rev-vdW-DF2 run on hydroxylated (101) face of α-cristobalite SiO2 with 4.9 OH nm⁻² present as single silanols, band of the Si-O stretch of O bonded to C and Si (mixed with the symmetric Si-C stretch of CH3 bonded to Si; one mode per cell) at the reacting site after the step O-H* + SiMe3(OEt) → O-SiMe2(OEt)* + CH4, 1.6 nm² cell (remark: the product may have lower forms) finished: mean internuclear distance r of the bonds taking part in the stretch = 1.700 Å